{"formula": "ScMnGe2", "sg": "Pbam, no. 55", "xc": "r²SCAN", "remark": "metallic, and in good metals electrons carry most of the heat", "bulk modulus divided by modulus of rigidity": 1.22, "compressional wave velocity [km s⁻¹]": 5.39, "transverse wave speed c_T [km s⁻¹]": 3.37, "Debye sound velocity v_D [km s⁻¹]": 3.71, "Debye temperature [K]": 432, "theoretical minimum κ_L [W/m·K]": 1.0}
{"formula": "Y2FePdC", "sg": "P4/mmm, no. 123", "xc": "r²SCAN", "remark": "metallic, and in good metals electrons carry most of the heat", "bulk modulus divided by modulus of rigidity": 1.99, "compressional wave velocity [km s⁻¹]": 5.27, "transverse wave speed c_T [km s⁻¹]": 2.89, "Debye sound velocity v_D [km s⁻¹]": 3.23, "Debye temperature [K]": 365, "theoretical minimum κ_L [W/m·K]": 0.89}
{"formula": "Ti6MoSb2", "sg": "P-62m, no. 189", "xc": "r²SCAN", "remark": "metallic, and in good metals electrons carry most of the heat", "bulk modulus divided by modulus of rigidity": 3.20, "compressional wave velocity [km s⁻¹]": 5.21, "transverse wave speed c_T [km s⁻¹]": 2.44, "Debye sound velocity v_D [km s⁻¹]": 2.75, "Debye temperature [K]": 312, "theoretical minimum κ_L [W/m·K]": 0.81}
{"formula": "Ca2Ni2Ge", "sg": "Fdd2, no. 43", "xc": "r²SCAN", "remark": "metallic, and in good metals electrons carry most of the heat", "bulk modulus divided by modulus of rigidity": 2.28, "compressional wave velocity [km s⁻¹]": 4.78, "transverse wave speed c_T [km s⁻¹]": 2.51, "Debye sound velocity v_D [km s⁻¹]": 2.81, "Debye temperature [K]": 313, "theoretical minimum κ_L [W/m·K]": 0.76}
{"formula": "TiO2", "sg": "Pbcn", "xc": "r²SCAN", "bulk modulus divided by modulus of rigidity": 1.91, "compressional wave velocity [km s⁻¹]": 9.12, "transverse wave speed c_T [km s⁻¹]": 5.06, "Debye sound velocity v_D [km s⁻¹]": 5.64, "Debye temperature [K]": 771, "theoretical minimum κ_L [W/m·K]": 2.3, "measured": "TiO2 (rutile, P42/mnm): longitudinal speed of sound = 9.26 km/s (polycrystal, Hill average from single-crystal data), transverse speed of sound = 5.14 km/s (polycrystal, Hill average from single-crystal data), Debye temperature = 760 K"}
{"formula": "Ba3Cu2O4Cl2", "sg": "Pmma", "xc": "r²SCAN", "bulk modulus divided by modulus of rigidity": 2.11, "compressional wave velocity [km s⁻¹]": 4.28, "transverse wave speed c_T [km s⁻¹]": 2.31, "Debye sound velocity v_D [km s⁻¹]": 2.58, "Debye temperature [K]": 287, "theoretical minimum κ_L [W/m·K]": 0.69}
{"formula": "RbCeTe2", "sg": "R-3m", "xc": "r2SCAN+rVV10", "bulk modulus divided by modulus of rigidity": 1.74, "compressional wave velocity [km s⁻¹]": 3.18, "transverse wave speed c_T [km s⁻¹]": 1.81, "Debye sound velocity v_D [km s⁻¹]": 2.01, "Debye temperature [K]": 176, "theoretical minimum κ_L [W/m·K]": 0.32}
{"formula": "As2OS2", "sg": "P-1", "xc": "r2SCAN+rVV10", "bulk modulus divided by modulus of rigidity": 1.39, "compressional wave velocity [km s⁻¹]": 3.25, "transverse wave speed c_T [km s⁻¹]": 1.97, "Debye sound velocity v_D [km s⁻¹]": 2.17, "Debye temperature [K]": 238, "theoretical minimum κ_L [W/m·K]": 0.54}
{"formula": "LaMgRh", "sg": "Pnma, no. 62", "xc": "r²SCAN", "remark": "metallic, and in good metals electrons carry most of the heat", "bulk modulus divided by modulus of rigidity": 3.06, "compressional wave velocity [km s⁻¹]": 3.95, "transverse wave speed c_T [km s⁻¹]": 1.88, "Debye sound velocity v_D [km s⁻¹]": 2.12, "Debye temperature [K]": 223, "theoretical minimum κ_L [W/m·K]": 0.54}
{"formula": "CaY5Mg4", "sg": "P4/mmm, no. 123", "xc": "r²SCAN", "remark": "metallic, and in good metals electrons carry most of the heat", "bulk modulus divided by modulus of rigidity": 1.60, "compressional wave velocity [km s⁻¹]": 4.66, "transverse wave speed c_T [km s⁻¹]": 2.72, "Debye sound velocity v_D [km s⁻¹]": 3.02, "Debye temperature [K]": 290, "theoretical minimum κ_L [W/m·K]": 0.59}
{"formula": "CuGaCOCl4", "sg": "P-1", "xc": "r2SCAN+rVV10", "bulk modulus divided by modulus of rigidity": 2.70, "compressional wave velocity [km s⁻¹]": 2.59, "transverse wave speed c_T [km s⁻¹]": 1.29, "Debye sound velocity v_D [km s⁻¹]": 1.45, "Debye temperature [K]": 152, "theoretical minimum κ_L [W/m·K]": 0.36}
{"formula": "LaNiGeSi", "sg": "Cmcm, no. 63", "xc": "r²SCAN", "remark": "metallic, and in good metals electrons carry most of the heat", "bulk modulus divided by modulus of rigidity": 1.65, "compressional wave velocity [km s⁻¹]": 5.39, "transverse wave speed c_T [km s⁻¹]": 3.12, "Debye sound velocity v_D [km s⁻¹]": 3.47, "Debye temperature [K]": 390, "theoretical minimum κ_L [W/m·K]": 0.92}